Simulation summary

Calculations on scandium trialuminide in Pm-3m, #221 (L12 phase, under P = 4 GPa, tensile loading along [111], remaining stress components relaxed, stress and strain referred to the hydrostatically compressed state) with r2SCAN meta-GGA (remark: past the first instability in r2SCAN) yield a bond length d of the most stretched Al–Al pair at a tensile strain of 32.5% of 3.478 Å.
Calculations on platinum dialuminide in Fm-3m, #225 (fluorite structure, equibiaxial tensile strain in the (100) plane, relaxed along the plane normal) with r2SCAN meta-GGA (remark: past the first instability in r2SCAN) yield a length of the most stretched Al–Al bond at 12% biaxial strain of 3.303 Å, a length of the most stretched Al–Al bond at 14% biaxial strain of 3.362 Å, a length of the most stretched Al–Al bond at 16% biaxial strain of 3.421 Å, a length of the most stretched Al–Al bond at 18% biaxial strain of 3.480 Å, a length of the most stretched Al–Al bond at 20% biaxial strain of 3.539 Å and a length of the most stretched Al–Al bond at 22% biaxial strain of 3.598 Å.
Calculations on tantalum trialuminide in I4/mmm, #139 (D0₂₂ lattice strained normal to the (100) plane, in-plane lattice parameters held fixed) with r2SCAN meta-GGA yield a bond length d of the most stretched Al–Al pair at a tensile strain of 0% of 2.710 Å, a bond length d of the most stretched Al–Al pair at a tensile strain of 1.2% of 2.727 Å, a bond length d of the most stretched Al–Al pair at a tensile strain of 3% of 2.751 Å, a bond length d of the most stretched Al–Al pair at a tensile strain of 6% of 2.793 Å, a bond length d of the most stretched Al–Al pair at a tensile strain of 9% of 2.835 Å and a bond length d of the most stretched Al–Al pair at a tensile strain of 12% of 2.878 Å.
With r2SCAN meta-GGA, we obtain for Ni$_{2}$Al$_{3}$ in P-3m1, #164 (Ni2Al3-type (D5₁₃), relaxed shear on (11-20) along [0001]) (remark: the indices depend on the axes' setting, which may be turned 180° about c from the usual one) a d(Al–Al) (most elongated Al–Al bond, shear strain γ = 17.5%) of 3.014 Å, a d(Al–Al) (most elongated Al–Al bond, shear strain γ = 19.2%) of 3.080 Å and a d(Al–Al) (most elongated Al–Al bond, shear strain γ = 21%) of 3.199 Å.
With r2SCAN meta-GGA, we obtain for the Σ9 (221)[1-10] symmetric tilt grain boundary in fcc Al (uniaxially strained along the GB normal at 0 K with no lateral relaxation, 80-site bicrystal, minimum width 5.6 Å, GB spacing 14 Å, kinetic-energy cutoff 450 eV, strain from the length of the clean bicrystal) a most-stretched Al–Al bond length at peak stress of 4.24 Å, a largest free-volume sphere radius at peak stress, measured to the nearest nucleus of 2.4 Å and a maximum sideways shift between adjacent atoms at the stress peak of 0.6 Å.